Calculated properties

TASK predicts that an O vacancy with added 2 H near the interface of amorphous Al2O3 on amorphous SiO2 (1.7 Å into the amorphous SiO2 from interface 1) (remark: one site in one model; a metastable level in HSE06; the same calculation in HSE06 missed its lab check) has a transition level above valence band of amorphous Al2O3 (+2/+1) of 5.42 eV and a transition level above valence band of amorphous Al2O3 (+1/0) of 1.04 eV.